Calculated properties

Ba<sub>2</sub>YLuO<sub>5</sub> [No. 1] | DFT (r2SCAN) | average volume per atom 18 Å^3/atom
wurtzite zinc monosulfide, -1.5% [1-100] uniaxial strain | EV93 | calculated direct band gap 2.893 eV; vs experiment: unstrained ZnS (2H, P63mc): band gap = 3.91 eV (2 K, gap at Gamma)
LaY<sub>4</sub>Cd [No. 123] | DFT (r2SCAN) | average volume per atom 32 Å^3/atom
Sc6Pd3Li2Ag [Immm] | DFT (PBEsol) | bulk modulus B<sub>0</sub> 88 GPa
AgIn<sub>2</sub>SbTe<sub>2</sub> [No. 119] | CAM-B3LYP | average volume per atom 35 Å^3/atom
Ba<sub>2</sub>CaBi<sub>2</sub> [No. 164] | PBEsol+D3(BJ) | bulk modulus B<sub>0</sub> 30 GPa
Ag<sub>2</sub>CdPbO<sub>4</sub> [No. 121] | DFT (r2SCAN) | average volume per atom 17 Å^3/atom
Ca2SnO4 [Pbam], at 9 GPa | RS-DDH | calculated bandgap energy 5.7 eV; vs experiment: Ca2SnO4 (Pbam) at ambient pressure: band gap = 5.05 eV
TaZrCrRu [No. 99], at the lattice parameters of TaNbCrRu | DFT (r2SCAN) | total magnetic moment per atom 0.2 Bohr magnetons per atom
TiPdSi2 [Pmn21] | hybrid DFT (HSE06) (remark: doubtful: it includes the strain energy of another functional's geometry) | formation energy from the elements -0.6 eV atom⁻¹
MgZn<sub>4</sub>Se<sub>4</sub>Te [No. 44] | DFT (r2SCAN) | average volume per atom 25 Å^3/atom
Zr<sub>5</sub>MoN<sub>6</sub> [No. 164] | DFT (PBEsol) | bulk modulus B<sub>0</sub> 281 GPa
Sc<sub>3</sub>Pd<sub>2</sub>Zn<sub>3</sub>Si [No. 189] | DFT (PBEsol) | average volume per atom 17 Å^3/atom
TiPSe [No. 71] | PET-OMat-S (machine-learned potential) (remark: without LO-TO splitting) | ω<sub>max</sub>(Γ) 341 cm^-1
Ca<sub>2</sub>Ga<sub>2</sub>S<sub>5</sub> [No. 164] | PET-OMAD-S+D3(BJ) (machine-learned potential) | G<sub>H</sub> 24.09 GPa | modulus of elasticity (Hill average) 62.12 GPa | C<sub>11</sub> 91.20 GPa | C<sub>12</sub> 37.82 GPa | C<sub>13</sub> 28.86 GPa | C<sub>33</sub> 73.41 GPa
Hg<sub>3</sub>ZnSeSTe<sub>2</sub> [No. 38] | DFT (LDA) | G<sub>H</sub> 16.07 GPa | modulus of elasticity (Hill average) 43.95 GPa | frequency of the highest optical mode at Γ in the computed cell 250.3 cm^-1 | formation energy referenced to the Amm2 phases of Hg<sub>3</sub>ZnSe<sub>2</sub>Te<sub>2</sub> and Hg<sub>3</sub>ZnS<sub>2</sub>Te<sub>2</sub> -3.360 meV/atom | Poisson's ratio ν<sub>H</sub> in the Hill approximation 0.367 | polycrystalline longitudinal elastic wave velocity v<sub>l</sub> 3.182 km s⁻¹